First-principles data

| Crystal | Method | Length of the reacting Co–C bond in the first reactant [angstrom] | BO_Mayer(Co–C) of the reacting bond in reactant 1 | Hirshfeld charge of Co in the first reactant [e] | Length of the aluminum–hydrogen bond that reacts in the second reactant [angstrom] | Al–H Mayer bond order in the second reactant (reacting bond) | Hirshfeld (stockholder) charge of aluminum in the second reactant [e] |
|---|---|---|---|---|---|---|---|
| gas-phase ligand exchange Co(EtCp)2 + AlH3 → CoH(EtCp) + AlH2(EtCp) | ωB97X-D3(BJ) | 2.08 | 2.16 | 0.11 | 1.59 | 0.95 | 0.49 |